We ran DFT-HSE06 on Nb4MoGa (P4/mcc) and found that its energy of formation is 0.1 eV/atom. When tetragonal La2Rh4CuBi3 (P-4m2) is calculated with DFT-HSE06, the energy of formation is -0.7 eV/atom. When orthorhombic MgInCl5 (Immm) is calculated with DFT-HSE06, the energy of formation is -1.4 eV/atom. We ran DFT-PBEsol on Ba4PtSI2 (P2/m) and found that its energy of formation is -1.5 eV/atom. We ran DFT-PBEsol on orthorhombic Fe2Pd3Pt3 (Fmmm) and found that its energy of formation is -0.1 eV/atom. When trigonal CdZnTe2 (P3m1) is calculated with DFT-PBEsol, the energy of formation is -0.4 eV/atom. When Hf4Pd2AgAu5 (I4mm) (I4mm order with 50% unlike pairs) is calculated with MACE-MPA-0 (machine-learned potential), the energy of formation is -0.6 eV/atom. When monoclinic Sn5Pb4Si (Cm) is calculated with SevenNet-0 (machine-learned potential), the energy of formation is 0.2 eV/atom. We ran vdW-DF on hexagonal SiSe (P63mc) and found that its energy of formation is 0.2 eV/atom. When orthorhombic Mo5V3 (Cmmm) is calculated with DFT-PBEsol, the energy of formation is -0.1 eV/atom. We ran MACE-MPA-0 (machine-learned potential) on rhombohedral Cs4CrSnBr12 (R-3m) and found that its energy of formation is -1.4 eV/atom. When V4S2Te3Se3 (Pm) is calculated with rVV10, the energy of formation is -0.6 eV/atom. When orthorhombic Ta5Rh (Cmmm) is calculated with r2SCAN+D3(BJ)-ATM, the energy of formation is -0.2 eV/atom. When monoclinic CsRbI2O6 (Pm) is calculated with DFT-PBEsol, the energy of formation is -1.1 eV/atom. When tetragonal Nb5Mn (P4/mmm) is calculated with PET-OMat-S (machine-learned potential), the energy of formation is 0.0 eV/atom. We ran DFT-PBEsol on Sc3PtZn2 (P-3m1) and found that its energy of formation is -0.7 eV/atom.